Computed values

| Crystal | Functional | Change in relaxed volume from rev-vdW-DF2's [%] |
|---|---|---|
| khatyrkite (CuAl2) | optB88-vdW | 1.0 |
| fcc Cu | RPBE | 5.5 |